compound	space group	case	method	remark	result
half-Heusler YNiBi	F-43m	-	r²SCAN	signs depend on the cell's orientation	piezoelectric strain constant d14 5.1 pC/N
ordered CuAlSe0.5S1.5	No. 5	-	r²SCAN	signs depend on the cell's orientation	e14 -0.03 C/m2; e16 0.08 C/m2; e21 0.08 C/m2; e22 -0.05 C/m2; e23 -0.13 C/m2; e25 -0.06 C/m2
MgCo6P4	P-6m2	-	r²SCAN	-	highest phonon frequency ω_max 462 1/cm; average phonon frequency ⟨ω⟩ 274 1/cm; ΘD from the first moment of the phonon DOS 525 K; largest gap in the phonon spectrum 9 1/cm; zero-point energy correction 50.9 meV/atom; constant-volume specific heat capacity at 298 K 0.468 J/g·K
Sr3Lu4O9	No. 146	-	r²SCAN	signs depend on the cell's orientation	second-harmonic generation coefficient d11 -1.96 pm/V; second-harmonic generation coefficient d33 0.57 pm/V; second-harmonic generation coefficient d22 -0.29 pm/V; second-harmonic generation coefficient d31 0.14 pm/V
corundum-type Co4Nb2O9	-	-	r2SCAN+U	-	highest phonon frequency ω_max 780 1/cm; average phonon frequency ⟨ω⟩ 339 1/cm; ΘD from the first moment of the phonon DOS 649 K; largest gap in the phonon spectrum 0 1/cm; zero-point energy correction 63.0 meV/atom; constant-volume specific heat capacity at 298 K 0.519 J/g·K
Sr2Nb5O9	No. 123	-	r²SCAN	has imaginary modes	min. phonon freq. (imag. as negative) -32 1/cm
NiV(PO4)2	No. 11	temp. 600 K	r2SCAN+U	-	third-order force as a percentage of the second-order force for classical thermal displacements 18; percent 4-phonon contribution to τ⁻¹ of heat-carrying phonons 10; off-diagonal contribution to lattice thermal conductivity in percent 11
CaV(CO3)2	No. 148	temp. 600 K	r2SCAN+U	-	lattice thermal conductivity (κl) along [100] 3.8 W/m-K; lattice thermal conductivity along the b axis 3.8 W/m-K; κL along c 3.1 W/m-K
Sr3Fe2O5	No. 65	-	r2SCAN+U	-	total magnetic moment per atom 0.0 μB per atom
Nd4Si2O7Se3	No. 141	temp. 600 K	r²SCAN	-	lattice contribution to the thermal conductivity 0.86 W/m-K; lattice thermal conductivity without isotope scattering 0.86 W/m-K; lattice contribution to the thermal conductivity with 100 nm grains 0.82 W/m-K; lattice thermal diffusivity 0.37 mm²/s; CV 2.30 MJ/(m³ K); anharmonic linewidth/frequency (heat-capacity-weighted, %) 5.3
MgHgS2	Cm	at 300 K	r²SCAN	-	third-order force as a percentage of the second-order force for classical thermal displacements 26; percent 4-phonon contribution to τ⁻¹ of heat-carrying phonons 26; off-diagonal contribution to lattice thermal conductivity in percent 8
Ba2FeNbO6	P63/mmc	at 600 K	r2SCAN+U	-	intragrain lattice thermal conductivity along a for a grain size of 100 nm 1.8 W/m-K; b-axis lattice thermal conductivity of a single 100 nm grain 1.8 W/m-K; intragranular κ_lat along the c axis (grain size 100 nm) 1.7 W/m-K
alpha-Si3N4	No. 159	-	r²SCAN	-	specific heat (300 K) 0.655 J/g·K
Ga4TiO8	No. 12	CB electrons	r2SCAN with spin–orbit coupling	-	largest ratio of power factor to scattering time at 300 K 11 ×10¹⁰ W/(m K² s); largest ratio of power factor to scattering time at 600 K 17 ×10¹⁰ W/(m K² s); largest ratio of power factor to scattering time at 900 K 19 ×10¹⁰ W/(m K² s)
DyPdSb	No. 186	-	HSE	-	undoped electrical conductivity over relaxation time at 300 K 21 ×10¹⁸ per Ω m s; undoped electrical conductivity over relaxation time at 600 K 24 ×10¹⁸ per Ω m s; undoped electrical conductivity over relaxation time at 900 K 29 ×10¹⁸ per Ω m s
alpha-P3N5	No. 15	-	r²SCAN	-	F_vib(50 K) 119 meV/atom; F_vib(100 K) 118 meV/atom; F_vib(200 K) 114 meV/atom; F_vib(298 K) 105 meV/atom; F_vib(600 K) 51 meV/atom; F_vib(1000 K) -68 meV/atom